Computed values

amorphous Tb0.6Sc0.4O1.5 on 4H-SiC by r2SCAN with hybrid band edges (remark: a learned potential made the glass; this method failed a lab check: barrier for electrons; 4f levels left out) => conduction band offset (Tb<sub>0.6</sub>Sc<sub>0.4</sub>O<sub>1.5</sub> relative to 4H-SiC) 0.234 eV
P6/mmm TaB2(10-11) on P63/mmc WSe2(0001) by r2SCAN+rVV10 with HSE06 band edges (remark: this method failed a lab check: a barrier's change between two metals on one substrate) => n-type Schottky barrier 0.46 eV, p-type Schottky barrier 0.95 eV